Calculated properties

Within ωB97X-D3(BJ), gaseous La(OAc)3⁻ (doublet, anion of: tris(acetato)lanthanum) (remark: the ion is at best metastable) is found to have a ZPE of 4.149 eV.